Simulation summary

rutile O$_2$Sn (space group #136), W$_{\mathrm{i}}$ by r²SCAN with HSE06 band edges (remark: a lower state may be missing; a further charge may be stable) -> lowest stable charge state q 2 e